compound, functional, remark, smallest bond length between C of the adsorbate and Ir of the surface [Å], smallest bond length between O of the adsorbate and Ir of the surface [Å], longest carbon-carbon bond length in the adsorbate [Å], longest intra-adsorbate C-O bond length [Å], O–Si bond distance in the adsorbate [Å], longest intra-adsorbate Si-H bond length [Å]
adsorbed SiH3OC(CH3)(CHC(CH3)(O)) on Ir(100), rev-vdW-DF2, "a lower, chelated state may have been missed", 2.14, 2.01, 1.52, 1.43, 1.71, 1.49